## D022 TiAl3 (space group No. 139)
r²SCAN results
exothermicity of the reaction with Mg(s): 0.00 eV per Mg atom
first-stage gravimetric Mg uptake capacity: 0.0 %

## W(110) on MgGa2O4(001) (spinel structure)
r2SCAN+rVV10 with HSE06 band edges results
n-type Schottky barrier: 1.09 eV

## Sr3Sn2O7(100) covered by Co2FeAl(100)
r2SCAN+rVV10 with HSE06 band edges results
remark: this method failed a lab check: a barrier's change between two metals on one substrate
n-type Schottky barrier: 0.189 eV
p-type Schottky barrier: 3.94 eV

## Rb2ZnCl4(001)/SrTiO3(110) interface
r2SCAN+rVV10 results
W_sep: 0.544 J/m²
shortest interatomic distance across the interface: 2.67 angstrom
interface dipole potential step ΔV: -1.17 eV

## Au(111)/CuSe2(010) interface
r2SCAN+rVV10 results
W_sep: 0.924 J/m²
shortest interatomic distance across the interface: 2.56 angstrom
contact potential difference: 0.132 eV

## HfC(100)/β-W(100) interface, coincidence cell 2
r2SCAN+rVV10 results
W_sep: 3.66 J/m²
shortest interatomic distance across the interface: 2.06 angstrom
contact potential difference: -0.843 eV

## NaF(100)/Bi12GeO20(100) interface
r2SCAN+rVV10 results
W_sep: 0.405 J/m²
shortest interatomic distance across the interface: 2.20 angstrom
interface dipole potential step ΔV: -0.750 eV

## ScAlO3 (space group P63/mmc)
r²SCAN results
shear modulus: 112 GPa
elastic modulus (E): 285 GPa
expt.: ScAlO3 (perovskite, Pnma): shear modulus = 140 GPa (isotropic aggregate value)

## Ag(100)/CrB(010) interface, coincidence cell 2
r2SCAN+rVV10 results
W_sep: 2.49 J/m²
shortest interatomic distance across the interface: 2.56 angstrom
contact potential difference: 0.0598 eV

## LaS(100)/Cu(100) interface
r2SCAN+rVV10 results
W_sep: 1.73 J/m²
shortest interatomic distance across the interface: 2.74 angstrom
contact potential difference: -2.59 eV

## ZnIn2Se4(100) with a ZnSe(100) overlayer, coincidence cell 2
r2SCAN+rVV10 with HSE06 band edges results
VBO (ZnSe − ZnIn2Se4): 0.171 eV
CBO (ZnSe − ZnIn2Se4): 0.697 eV

## P-3m1 Ge2Sb2Te5(0001) on C2221 Y3TaO7(110)
r2SCAN+rVV10 with HSE06 band edges results
VBO (Ge2Sb2Te5 − Y3TaO7): 2.95 eV
CBO (Ge2Sb2Te5 − Y3TaO7): -1.78 eV

## trigonal Li4Re2O9 (space group No. 165), partner: Ag(111)
r2SCAN+rVV10 results
DFT (r2SCAN+rVV10) work of adhesion to the silver (111) surface: 0.84 J/m²
wetting ratio W_ad/2γ with Ag(111) (r²SCAN+rVV10): 0.36
excess energy per unit area of the interface with silver (111) at the r²SCAN+rVV10 level: 0.91 J/m²

## Mg2Pd5P2 (space group P4/mmm)
GGA-PBEsol results
average volume per atom: 15.1 Å^3/atom

## AgTaO3/SrZrO3 interface, pseudomorphic on NdScO3(001)
a dielectric-dependent hybrid with spin–orbit coupling results
VBO (AgTaO3 − SrZrO3): 1.13 eV
theoretical bandgap of AgTaO3: 3.19 eV
theoretical bandgap of SrZrO3: 5.88 eV

## Fm-3m KCl(100) on F-43m TbNiSb(100)
r2SCAN+rVV10 with HSE06 band edges results
remark: 4f levels left out
VBO (KCl − TbNiSb): -5.63 eV
CBO (KCl − TbNiSb): 0.514 eV

## VN on BeTe(110)
r2SCAN with HSE06 band edges results
remark: this method failed a lab check: a barrier's change between two contacts on one III–V crystal; this method failed a lab check: a barrier's change between two nitrides or other such compounds on Si or Ge
n-type Schottky barrier: 1.95 eV
p-type Schottky barrier: 0.455 eV

## Cd0.25Mg0.75S0.8125Se0.1875/InxAl1−xP (x = 0.1875) interface, pseudomorphic on GaAs0.8125P0.1875(110)
HSE06 with spin–orbit coupling results
VBO (Cd0.25Mg0.75S0.8125Se0.1875 − In0.1875Al0.8125P): -1.18 eV
theoretical bandgap of Cd0.25Mg0.75S0.8125Se0.1875: 3.44 eV
theoretical bandgap of In0.1875Al0.8125P: 2.19 eV

## NbGa3(101)/hexagonal BN(0001) interface
r2SCAN+rVV10 results
shortest interatomic distance across the interface: 3.30 angstrom
interface dipole potential step ΔV: 0.504 eV

## NaBr(100)/cubic CuI(100) interface
r2SCAN+rVV10 results
W_sep: 0.276 J/m²
shortest interatomic distance across the interface: 2.47 angstrom
interface dipole potential step ΔV: -1.46 eV

## tetragonal Ca4Au3Pb (space group No. 123)
GGA-PBEsol results
net magnetic moment μ: 0.00 Bohr magnetons per atom

## cubic HfO2(111) covered by Zr(0001)
r2SCAN+rVV10 with HSE06 band edges results
remark: this method failed a lab check: a barrier's change between two metals on one substrate
n-type Schottky barrier: 1.44 eV
p-type Schottky barrier: 3.99 eV

## MnB (space group Cmcm)
r²SCAN results
shear modulus: 197 GPa
elastic modulus (E): 469 GPa

## Fm-3m Pd(111) on Fm-3m K2Te(111)
r2SCAN+rVV10 results
shortest interatomic distance across the interface: 2.56 angstrom
interface dipole potential step ΔV: 3.70 eV